First-principles data

HfZnO3 in R3c | SevenNet-l3i5 (machine-learned potential) | ΔEf: -2.64 eV/atom
Hf3InN4 in Pm-3m | PBE | ΔEf: -1.05 eV/atom
TiSiC2 in P3m1 | PBE | ΔEf: -0.15 eV/atom
Ga3PAsSb in Cm | PBEsol | ΔEf: -0.25 eV/atom
Ni2Co3Si10 in Immm | PBE | ΔEf: -0.46 eV/atom
LaLiO2 in P4/mmm | PBE+D3(BJ) | ΔEf: -2.82 eV/atom
Hf2NTe in Pmm2 | LDA | ΔEf: -0.95 eV/atom
SnZrHfSe6 in P3m1 | PBE+D3(BJ) | ΔEf: -1.01 eV/atom
NbTaTiN3 in Imm2 | PBEsol (remark: doubtful: it includes the strain energy of another functional's geometry) | ΔEf: -1.44 eV/atom
Sc2Ge2O5 in P-3m1 | PBEsol (remark: doubtful: it includes the strain energy of another functional's geometry) | ΔEf: -2.21 eV/atom
HfAl2PbO6 in I-42m | revTPSS (remark: doubtful: it includes the strain energy of another functional's geometry) | ΔEf: -2.66 eV/atom
Ga2GeSiO7 in Cm | PBE+D3 (remark: doubtful: it includes the strain energy of another functional's geometry) | ΔEf: -1.98 eV/atom